Simulation summary

With r²SCAN, we obtain for tetragonal Mn2TiGa (P4/mmm) a shortest Mn–Ga bond length of 2.62 Å and a shortest Mn–Ti bond length of 2.62 Å.
Calculations on cubic Cs2ZrI6 with r2SCAN+rVV10 yield an average Cs Bader charge of 0.84 e, an average Zr Bader charge of 2.05 e and an average I Bader charge of -0.62 e.
With r2SCAN+U, we obtain for monoclinic Sr2MnReO6 (P2_1/c) an average Sr Bader charge of 1.64 e, an average Mn Bader charge of 1.57 e, an average Re Bader charge of 2.80 e and an average O Bader charge of -1.27 e.
With r²SCAN, we obtain for tetragonal SrZrN2 (P4/nmm) a m_e* (DOS) of 1.1 m_e, a N_C (300 K) of 2.9e+19 cm⁻³, an energy difference between the first and second conduction bands of 0.89 eV, a valence-band hole effective mass of 0.69 m_e, a m_dh* of 1.8 m_e and an effective DOS N_v (T = 300 K) of 6.2e+19 cm⁻³.
With r2SCAN+rVV10, we obtain for triclinic C17H17ClN2O3 (P-1) an enthalpy of formation of -0.17 eV per atom.
Calculations on C8H9BCuF6N4 (P4/nbm) with r2SCAN+rVV10 yield a pressure derivative of the band gap of -14.5 meV/GPa, a calculated band-gap deformation potential dE_g/d ln V of 0.53 eV, a calculated logarithmic volume derivative of the minimum direct bandgap of 0.52 eV and a B of 36.4 GPa.
With r²SCAN, we obtain for monoclinic Rb2BaZn2O4 (C2/m) a rubidium 4p occupation number per atom of 6.0, an occupied Rb 4p band centre relative to the VBM of -10.42 eV, a barium 5p occupation number per atom of 5.9, an occupied Ba 5p band centre relative to the VBM of -10.72 eV, a zinc 3d occupation number per atom of 9.9 and an occupied Zn 3d band centre relative to the VBM of -5.05 eV.
Calculations on Zn5Al2S8 (I-4m2) with r²SCAN yield a Bader volume averaged over Zn sites of 13.1 Å³, a Bader volume averaged over Al sites of 5.3 Å³ and a Bader volume averaged over S sites of 28.1 Å³.